First-principles data

Within DFT-r2SCAN, a free-standing 2D crystal of SnGeBi$_{2}$Sb$_{2}$Te$_{8}$ (remark: doubtful) is found to have an electron affinity of 4.20 eV.
The (11-20) surface of ScInN2 in R-3m (6.6 Å film) was studied in DFT-PBEsol, where its ionization potential equals 4.43 eV.
A sheet of HfZrN2Cl2 in R3m (1 layer) was studied in PBE+D3(BJ), where its formation energy equals -1.94 eV per atom.
Within HSEsol, the (110) ScAlN$_{2}$ surface in P4/mmm (film 4.3 angstroms in thickness) is found to have a theoretical smallest direct gap of 2.109 eV.
BiSb in R3m was studied in PET-OMAD-S (machine-learned potential), where its volume equals 32.3 Å³ per atom.
A Fe$_\text{Ti}$ center in Ti$_{2}$ZrCN$_{2}$ in I4/mmm (sublattice concentration 1/10) was studied in DFT-r2SCAN (remark: doubtful: it includes the strain energy of another functional's geometry), where its substitution energy equals 3.48 eV.
Within DFT-PBE, a neutral V$_\text{Si}$ center in orthorhombic tridymite (SiO$_{2}$) in C222$_{1}$ (36-atom host supercell) is found to have a net spin moment of the cell of 2 μB and a largest spin moment on one atom of 0.839 μB.
the (100) WGeSi surface in I4mm (film 8.1 angstroms in thickness) was studied in DFT (LDA), where its work function equals 5.09 eV.
Within DFT-PBEsol, Zr$_{3}$Si in P4$_{2}$/n is found to have a volume of 20.0 Å³ per atom.
An O$_\text{N}$ center in Ti$_{4}$C$_{3}$N in R$\bar{3}$m (sublattice concentration 1/4) was studied in DFT-PBE, where its density of states within about 0.4 eV of the Fermi level equals 0.240 states/eV per atom.
A neutral V$_\text{Ti}$ center (next to 6 C) in Ti$_{2}$CN in R$\bar{3}$m (32-atom host supercell) was studied in DFT-r2SCAN, where its mean outward shift of the defect site's first shell of neighbours equals 0.063 Å and its largest shift of a host atom equals 0.074 Å.
A neutral N$_\text{i}$ center in Zr$_{3}$Si$_{3}$N$_{8}$ in R3 (vs. pure elements, 28 atoms/cell) was studied in DFT-r2SCAN, where its formation energy equals 2.94 eV.
half-Heusler ScAuSn in F-43m was studied in DFT-HSE06, where its theoretical band gap equals 0.32 eV.
the (100) NbWO$_{4}$ surface in Cmmm (film 10.6 angstroms in thickness) was studied in DFT-PBE, where its work function equals 4.52 eV.
A sheet of Ga2SeS in Cm (2 layers) was studied in r2SCAN+D3(BJ) (remark: doubtful), where its ionization potential equals 5.75 eV.
Within rev-vdW-DF2, the (001) η-AuSn$_{4}$ surface in Ccce (film 10.0 angstroms in thickness) is found to have a work function of 4.39 eV.
Within MACE-MPA-0 (machine-learned potential), Mn$_{2}$IrGe in F$\bar{4}$3m is found to have a formation energy of -0.16 eV per atom.
CdGeI4 in Pm was studied in PET-MAD-S 1.6 (machine-learned potential) (remark: doubtful: it includes the strain energy of another functional's geometry), where its formation energy equals -0.67 eV per atom.
Within DFT-PBEsol, the (111) fcc Ag surface (film 7.0 angstroms in thickness) is found to have a work function of 4.54 eV. Experimentally, it has a work function of 4.5 eV (single crystal, (111) face, 298 K, UPS secondary electron cutoff).
A neutral H$_\text{i}$ center in NaH$_{6}$TeO$_{6}$F in R3 (30-atom host supercell) was studied in DFT (LDA), where its theoretical widest gap near the Fermi level equals 2.001 eV and its theoretical gap between filled and empty levels equals 0.000 eV.
Within DFT (LDA), the (11$\bar{2}$0) CdHg$_{4}$Te$_{5}$ surface in R3m (film 9.2 angstroms in thickness) is found to have an ionization potential of 5.12 eV.
A free-standing 2D crystal of BN in P$\bar{6}$m2 (thickness of 2 layers) was studied in rev-vdW-DF2 (remark: doubtful), where its electron affinity equals 1.57 eV. In experiments on BN (cubic, F-43m), the electron affinity is -0.3 eV.
Within DFT (LDA), the (11$\bar{2}$0) TiCu surface in P$\bar{6}$m2 (film 7.9 angstroms in thickness) is found to have a density of states within about 0.2 eV of the Fermi level of 1.171 states/eV per atom.
the (110) WAlAs surface in I4mm (film 7.0 angstroms in thickness) was studied in DFT-PBE, where its density of states within about 0.2 eV of the Fermi level equals 0.688 states/eV per atom.